Computed values

HISS predicts that substitutional Sc on the Hf site in HfZrO4 in Pc (net spin 1 μB at charge 0 and 0 μB at charge -1) (remark: the same atoms are lower as another defect; the host also self-traps holes; such values missed their lab check) has a vertical photoionization energy for hole emission from charge state 0 of 2.72 eV.
DFT-HSE06 predicts that the complex formed by substitutional O on the N site and interstitial H in beta-Si3N4 (on the N site with 3 Si neighbours at a mean 1.74 Å, net spin 1 μB at charge -1 and 0 μB at charge -2, in a metastable form at charge -1) (remark: one charge is never the lowest (negative U); it has rearranged away from the named sites; the pair isn't bound at some charges; such energies were too low in their lab check) has a vertical defect-to-conduction-band transition energy, initial charge -2 of 3.65 eV and a vertical photoluminescence energy for hole capture at charge -2 of 2.11 eV.